DFT results

Calculations on interstitial S in the Rh(111) subsurface (1.8 S atoms/nm², most stable site up to 2.15 Å deep) with rev-vdW-DF2 (remark: this method missed its lab check on pure metals; a host atom moved far off its site) yield an absorption energy E_abs (S from gaseous H2S minus H2, negative values exothermic) of 0.03 eV and an E_rel with respect to S_ads of 2.46 eV.